{"formula": "yttrium niobate (YNbO4)", "sg": "No. 13", "case": "Ti_{Y}, substituted fraction x = 1/4", "xc": "DFT (r2SCAN)", "length of lattice vector a [Å]": 5.049, "unit cell dimension b [Å]": 5.524, "c [Å]": 5.215, "average distance from the dopant site to its 8 nearest neighbors [Å]": 2.342, "volume change per atom [%]": -1.248}
{"formula": "pyrite palladium diselenide", "xc": "DFT (LDA)", "length of lattice vector a [Å]": 6.092, "density [g cm⁻³]": 7.766, "avg. NN distance rNN [Å]": 2.504, "min. internuclear distance [Å]": 2.487, "expt.": "PdSe2 (distorted pyrite-type orthorhombic, Pbca): density = 6.77 g/cm³"}
{"formula": "2H-molybdenum disulfide", "case": "Bi_{S}, +3.6% biaxial strain in the (0001) plane, 1/16 doping", "xc": "PBE+D3(BJ)", "length of lattice vector a [Å]": 3.261, "c [Å]": 12.18, "average distance from the dopant site to its 3 nearest neighbors [Å]": 2.857, "volume change per atom [%]": 2.180}
{"formula": "Sn3Si4", "sg": "No. 160", "case": "Al_{Sn} (site 4 of 6), Al doping level: 16.7%", "xc": "DFT (PBE)", "length of lattice vector a [Å]": 4.147, "c [Å]": 73.15, "average distance from the dopant site to its 4 nearest neighbors [Å]": 2.488, "volume change per atom [%]": -3.109}
{"formula": "ScRh3B", "sg": "No. 221", "case": "C_{B}, C doping level: 12.5%", "xc": "DFT (r2SCAN)", "length of lattice vector a [Å]": 4.093, "average distance from the dopant site to its 6 nearest neighbors [Å]": 2.022, "volume change per atom [%]": -0.218}
{"formula": "Sn3S4Se2", "case": "2D sheet", "xc": "DFT (PBEsol)", "length of lattice vector a [Å]": 3.700, "unit cell dimension b [Å]": 19.20, "distance between the outermost atomic planes [Å]": 3.111}
{"formula": "TaSiAs", "sg": "No. 129", "case": "Zr_{Ta}, Zr doping level: 12.5%", "xc": "DFT (r2SCAN)", "length of lattice vector a [Å]": 3.513, "c [Å]": 7.934, "average distance from the dopant site to its 9 nearest neighbors [Å]": 2.738, "volume change per atom [%]": 1.419}
{"formula": "TaNbC2", "sg": "No. 12", "case": "Mo_{Nb}, Mo doping level: 12.5%", "xc": "DFT (r2SCAN)", "length of lattice vector a [Å]": 10.46, "unit cell dimension b [Å]": 3.155, "c [Å]": 5.486, "average distance from the dopant site to its 6 nearest neighbors [Å]": 2.249, "volume change per atom [%]": -0.394}